Calculated properties

| formula | space group | case | theory | remark | result |
|---|---|---|---|---|---|
| monoclinic ZrO2 | P21/c | interstitial Zr, net spin 0 μB at charge +4 and 1 μB at charge +3 | HISS | an unsure charge correction; this method missed its lab check | transition level above valence band (+4/+3) 3.51 eV; transition level below conduction band (+4/+3) 2.62 eV |
| ordered Hf₀.₅Zr₀.₅O₂ | Pc | vacancy–hydrogen defect pair (V(O)–Hᵢ), on the O site with 2 Hf + 2 Zr neighbours at a mean 2.19 Å, net spin 1 μB at charge 0 and 0 μB at charge -1, in a metastable form at charge 0 | HISS | one charge is never the lowest (negative U); this method missed its lab check | transition level above valence band (0/-1) 5.46 eV; transition level below conduction band (0/-1) 1.04 eV |
| bixbyite indium sesquioxide | - | magnesium–molybdenum defect pair (Mg(In)–Mo(In)), in its lowest form at each charge | DD-r2SCAN | not checked against measurements | transition level above valence band (+2/+1) 2.24 eV; pressure coefficient of the transition level's height above the valence band (+2/+1) -11 meV/GPa; pressure coefficient of the transition level's depth below the conduction band (+2/+1) 46 meV/GPa |
| WO3 | P21/c | Pd on W's site | HSE06 hybrid DFT | less sure for a partly filled d or f shell; the host's gap is unsure | transition level above valence band (+1/-2) 1.41 eV; transition level below conduction band (+1/-2) 1.75 eV; transition level above valence band (-2/-3) 2.27 eV; transition level below conduction band (-2/-3) 0.90 eV |
| ordered Ga₀.₂₅Al₀.₇₅P | P4̄3m | rhodium replacing gallium, an ordered alloy | r2SCAN with HSE06 band edges | less sure for a partly filled d or f shell; a charge may not be stable | transition level above valence band (+2/+1) 0.27 eV; transition level below conduction band (+2/+1) 2.04 eV |
| ZrSiO4 | I41/amd | vacancy of O, net spin 1 μB at charge -1 and 0 μB at charge -2, in a metastable form at charge -1 | HSE06 hybrid DFT | the spin is unsure | transition level above valence band (-1/-2) 5.92 eV; transition level below conduction band (-1/-2) 0.54 eV |
| wurtzite gallium mononitride | P6₃mc | iron–vacancy defect pair (Fe(Ga)–V(N)), in its lowest form at each charge | r2SCAN meta-GGA | its two charges lie on unlike sites or axes; not checked against measurements | transition level above valence band (+1/0) 1.13 eV; pressure coefficient of the transition level's height above the valence band (+1/0) -16 meV/GPa; pressure coefficient of the transition level's depth below the conduction band (+1/0) 51 meV/GPa |
| monoclinic hafnium dioxide | - | calcium–tantalum defect pair (Ca(Hf)–Ta(Hf)), in its lowest form at each charge | HSE06 hybrid DFT | the pair may not be bound; not checked against measurements | transition level above valence band (-2/-3) 5.65 eV; pressure coefficient of the transition level's height above the valence band (-2/-3) 26 meV/GPa; pressure coefficient of the transition level's depth below the conduction band (-2/-3) -25 meV/GPa |
| rutile germanium oxide | P4₂/mnm | mercury replacing germanium, net spin 2 μB at charge 0 and 1 μB at charge -1 | r2SCAN meta-GGA | this method missed its lab check | transition level above valence band (0/-1) 1.03 eV; transition level below conduction band (0/-1) 1.48 eV |
| ordered AlSb₀.₅As₀.₅ | P4̄m2 | manganese at an interstitial site, an ordered alloy | HSE06 hybrid DFT | a lower state may be missing; spin-orbit coupling matters here, and is left out; less sure for a partly filled d or f shell; this method missed its lab check | transition level above valence band (+2/+1) 0.85 eV; transition level below conduction band (+2/+1) 0.49 eV |
| an adatom of Cs on free-standing monolayer 2H-MoS2 | - | - | rev-vdW-DF2 | a shallow level, mostly set by the cell's size; depends on the cell's size; such values missed their lab check | transition level above valence band (+1/0) 1.38 eV; transition level below conduction band (+1/0) 0.35 eV; transition level relative to the vacuum level (+1/0) -4.78 eV |
| ordered Mg₀.₁₂₅Zn₀.₈₇₅Se | F4̄3m | gold replacing zinc, an ordered alloy, on the 4b site with 4 Se neighbours at a mean 2.47 Å | HSE06 hybrid DFT | spin-orbit coupling matters here, and is left out; a charge may not be stable; less sure for a partly filled d or f shell; the host's gap may be too narrow | transition level above valence band (+1/0) 0.14 eV; transition level below conduction band (+1/0) 2.35 eV; transition level above valence band (0/-1) 0.87 eV; transition level below conduction band (0/-1) 1.62 eV |
| α-Ga2O3 | R-3c | Sr on Ga's site | HSE06 hybrid DFT | the carriers may be the host's own; a charge may not be stable; the host's gap may be too narrow; not checked against measurements | transition level above valence band (+3/+1) 0.72 eV; transition level below conduction band (+3/+1) 3.92 eV |
| YAG (Y3Al5O12) | Ia-3d | Ca on Al's site, on the 16a site with 6 O neighbours at a mean 1.92 Å | HSE06 hybrid DFT | the host's gap may be too narrow; not checked against measurements | transition level above valence band (+1/-1) 0.89 eV; transition level below conduction band (+1/-1) 5.40 eV |
| amorphous HfAl₂O₅ with one added Co atom | - | mean over cells' lowest sites | DD-PBE0 on r2SCAN geometries | not checked against measurements; a learned potential made the glass | transition level above valence band (+3/+2) 1.85 eV; transition level above valence band (+2/+1) 4.73 eV; transition level above valence band (+1/0) 5.55 eV; transition level above valence band (0/-1) 5.63 eV |
| amorphous SiOₓ (x = 1.75) containing one interstitial Mo atom | - | mean over cells' lowest sites | HSE06 on r2SCAN geometries | not checked against measurements; the glass is a bond-switching model; inside a band | transition level above valence band (+3/+2) -0.75 eV |
| InAl3P4 | P-43m | Sb on In's site, an ordered alloy | r2SCAN with HSE06 band edges | a charge may not be stable; the host's gap may be too narrow | transition level above valence band (0/-1) 2.40 eV; transition level below conduction band (0/-1) 0.01 eV |
| ceria (CeO2) | Fm-3m | Se on O's site | r2SCAN with HSE06 band edges | r2SCAN misplaces the host's 4f levels; an unsure finite-size correction; the host's gap may be too narrow | transition level above valence band (+6/0) 1.91 eV; transition level below conduction band (+6/0) 1.71 eV |
| Mg3CdTe4 | P-43m | Ta on Cd's site, an ordered alloy | r2SCAN+rVV10 with HSE06 band edges | spin-orbit coupling matters here, and is left out; less sure for a partly filled d or f shell; the host's gap may be too narrow | transition level above valence band (+2/+1) 0.69 eV; transition level below conduction band (+2/+1) 2.07 eV; transition level above valence band (+1/0) 2.22 eV; transition level below conduction band (+1/0) 0.53 eV |
| interstitial Ge atom in organosilicate glass (SiCOH) with CH3:Si = 1:1 | - | mean over cells' lowest sites | r2SCAN+rVV10 on r2SCAN geometries | not checked against measurements; the glass is a bond-switching model | transition level above valence band (+2/0) 1.53 eV |
| wurtzite AlN | P63mc | Li on Al's site next to Li on Al's site, in its lowest form at each charge | DD-r2SCAN | the pair may not be bound; not checked against measurements | transition level above valence band (-2/-3) 2.76 eV; pressure coefficient of the transition level's height above the valence band (-2/-3) 3 meV/GPa; pressure coefficient of the transition level's depth below the conduction band (-2/-3) 41 meV/GPa |
| amorphous AlN with one added Co atom | - | mean over cells' lowest sites | r2SCAN+rVV10 on r2SCAN geometries | not checked against measurements; a learned potential made the glass; an electronic state is unsure; charge or spin leaves the guest in some cells; inside a band | transition level above valence band (+3/+2) -0.28 eV |
| β-trisilicon tetranitride | - | oxygen–oxygen defect pair (Oᵢ–Oᵢ), net spin 1 μB at charge -1 and 0 μB at charge -2 | HISS | this method missed its lab check | transition level above valence band (-1/-2) 3.05 eV; transition level below conduction band (-1/-2) 3.57 eV |
| rhombohedral barium titanium oxide | - | tungsten at an interstitial site | r2SCAN with HSE06 band edges | a lower state may be missing; spin-orbit coupling matters here, and is left out; less sure for a partly filled d or f shell; the host's gap is unsure; the guest may have taken a host atom's site | transition level above valence band (+3/+2) 3.54 eV; transition level below conduction band (+3/+2) 0.42 eV |